Computed values

Calculations on Ba2SrW2O9 (R-3m) with PBEsol (remark: doubtful: the cell and its end members may not have kept one structure) yield a Ba3W2O9–Sr3W2O9 mixing energy (R-3m endmembers as reference) of -5.242 meV per atom.